Computed values

Compound	Symmetry	System	Functional	Remark	Integrated p spin density inside the atomic PAW sphere [electrons]
corundum (Al2O3)	-	complex formed by a Ge atom occupying an Al lattice site and a Hf atom occupying an Al lattice site, charge +1, spin 1/2, about C3 symmetry, nucleus: O with 1 Ge at 1.83 Å and 3 Al at 1.88 to 2.05 Å, 1.83 Å from the atom with the most spin, mean of 3 alike	HSE06	this charge is never the stable one	0.050
monoclinic HfO2	P21/c	Sc on Hf's site next to a vacancy of O, charge +2, spin 1/2, on the O site with 3 Hf at a mean 2.08 Å, about C1 symmetry, nucleus: O with 1 Sc at 2.17 Å and 2 Hf at 2.19 to 2.31 Å, with the most spin	HSE06	-	0.631
monoclinic ZrO2	P21/c	C on O's site next to Y on Zr's site, charge +2, spin 1/2, on the O site with 3 Zr at a mean 2.09 Å, about C1 symmetry, nucleus: O with 1 C at 1.37 Å, 1 Zr at 2.15 Å and 1 Y at 2.30 Å, 1.37 Å from the atom with the most spin	HSE06	-	0.089
wurtzite AlN	P63mc	complex formed by a B atom occupying an Al lattice site and a B atom occupying an Al lattice site, charge +1, spin 1/2, about C1 symmetry, nucleus: N with 1 B at 1.66 Å and 3 Al at 1.93 to 1.95 Å, 2.49 Å from the atom with the most spin	HSE06	-	0.060
wurtzite ZnO	P63mc	Te atom occupying an O lattice site, charge +1, spin 1/2, about C1 symmetry, nucleus: O with 4 Zn at 1.94 to 1.99 Å, 3.25 Å from the atom with the most spin	HSE06	-	0.034
ordered Hf0.5Zr0.5O2	Pc	complex formed by a Si atom occupying a Hf lattice site and a Ta atom occupying a Hf lattice site, polar orthorhombic phase, Hf and Zr in alternate (001) planes, charge 0, spin 1/2, about C1 symmetry, nucleus: O with 1 Ta at 2.06 Å, 1 Hf at 2.12 Å and 1 Zr at 2.13 Å, 2.06 Å from the atom with the most spin	HSE06	this charge is never the stable one	0.002
cubic Y2O3	Ia-3	complex formed by a Hf atom occupying an Y lattice site and an Y vacancy, charge -1, spin 1/2, on the Y site with 6 O at a mean 2.28 Å and the Y site with 6 O at a mean 2.28 Å, about C1 symmetry, nucleus: O with 4 Y at 2.27 to 2.37 Å, 2.76 Å from the atom with the most spin	HSE06	this charge is never the stable one	0.038
wurtzite GaN	P63mc	As on N's site next to Mn on Ga's site, charge 0, spin 2, about C3v symmetry, nucleus: N with 4 Ga at 1.99 to 2.01 Å, 2.54 Å from the atom with the most spin	HSE06	-	0.009
anatase TiO2	-	complex formed by an Al atom occupying a Ti lattice site and H at an interstitial site, charge +1, spin 1/2, about Cs symmetry, nucleus: O with 3 Ti at 1.92 to 1.99 Å, 2.73 Å from the atom with the most spin, mean of 2 alike	HSE06	a lower, rearranged state exists	0.030
β-Si3N4	P63/m	Hg on Si's site, charge +1, spin 3/2, about C1 symmetry, nucleus: N with 2 Si at 1.71 to 1.73 Å and 1 Hg at 2.06 Å, 3.45 Å from the atom with the most spin	HSE06	the ground state is unsure	0.449
rutile GeO2	P42/mnm	Tc atom occupying a Ge lattice site, charge 0, spin 3/2, about D2h symmetry, nucleus: O with 3 Ge at 1.87 to 1.92 Å, 3.46 Å from the atom with the most spin, mean of 4 alike	HSE06	-	0.004
HfSiO4	I41/amd	complex formed by a Si antisite on the Hf site and H at an interstitial site, charge +2, spin 1/2, about C1 symmetry, nucleus: O with 1 Si at 1.64 Å and 2 Hf at 2.16 to 2.23 Å, 2.5 Å from the atom with the most spin	HSE06	-	0.107